We ran r2SCAN on Cd on Ga's site next to Si on Ga's site in wurtzite GaN (P63mc) (charge 0, C1 symmetry, local vibrational mode: the 3rd highest of 10 found about its light atoms, mainly a stretch of N-Si) (remark: the defect has a further local mode, which wasn't calculated; may lie within the host's longitudinal optical band) and found that its fractional contribution to the kinetic energy of the mode from one nitrogen atom located 1.78 Å from the defect silicon is 0.57, its proportion of the vibrational mode's kinetic energy localised on the silicon of the defect is 0.15, its fractional contribution to the kinetic energy of the mode from one nitrogen atom located 1.79 Å from the defect silicon is 0.02 and its fraction of the mode's kinetic energy on a nearby N atom is 0.02.
When V(P)–Be(In) in InP (indium phosphide) (charge 0, Cs symmetry, local vibrational mode: the 5th highest of 9, mostly of atoms other than the defect's Be, in a phonon gap) is calculated with r2SCAN, the squared amplitude of the normalized mass-weighted eigenvector on a P atom 2.17 Å from the defect Be, largest of 3 such values is 0.32, the fraction of the mode's kinetic energy on a P atom 2.17 Å from the defect's Be atom (2nd largest fraction among 3 such atoms) is 0.10, the fraction of the mode's kinetic energy on a nearby P atom (larger contribution of 2 such atoms) is 0.08, the mode kinetic energy fraction on the smaller contributor of 2 nearby P atoms is 0.06 and the kinetic energy fraction of the mode localised on the 3rd largest contributor of the 3 P neighbours at 2.17 Å from the defect Be is 0.04.
When H(i)–O(As) in GaAs (gallium arsenide) (charge +2, Cs symmetry, local vibrational mode: the highest of 5, mainly a stretch of O-H) is calculated with r2SCAN, the proportion of the vibrational mode's kinetic energy localised on the hydrogen of the defect is 0.94, the proportion of the vibrational mode's kinetic energy localised on the oxygen of the defect is 0.06 and the tilt of the defect H atom's oscillation direction away from ⟨110⟩ is 17 degrees.
When O(C)–B(Si) in 4H-silicon carbide (4H polytype, charge 0, Cs symmetry, local vibrational mode: the only one, mostly of atoms other than the defect's B and O, in a phonon gap) is calculated with r2SCAN, the squared amplitude of the normalized mass-weighted eigenvector on a C atom 1.66 Å from the defect B, largest of 3 such values is 0.17, the fraction of the mode's kinetic energy on a nearby C atom (larger contribution of 2 such atoms) is 0.13, the fraction of the mode's kinetic energy on a C atom 1.66 Å from the defect's B atom (2nd largest fraction among 3 such atoms) is 0.12, the mode kinetic energy fraction on the smaller contributor of 2 nearby C atoms is 0.11, the proportion of the vibrational mode's kinetic energy localised on the boron of the defect is 0.05 and the kinetic energy fraction of the mode localised on the 3rd largest contributor of the 3 C neighbours at 1.66 Å from the defect B is 0.02.